Computed values

V3Re2Al intermetallic (P4/mmm) / DFT-PBEsol / net magnetic moment μ: 0.18 μB per atom
sodium lanthanum lead oxide NaLaPb2O6 (P4/mmm) / MACE-MPA-0 (machine-learned potential) (remark: without LO-TO splitting) / top zone-centre optical mode: 600 1/cm
Ti3Te4 (R-3) / HISS+SOC / V/N: 27.9 Å^3/atom
copper mercury indium selenide Cu2HgIn2Se5 (Cm) / DFT-r2SCAN / theoretical density: 6.196 g/cc / ⟨d_NN⟩: 2.475 Å / cell length a: 21.67 Å / lattice parameter b: 4.162 Å / cell length c: 5.873 Å / angle β between the conventional lattice vectors a and c: 105.6 °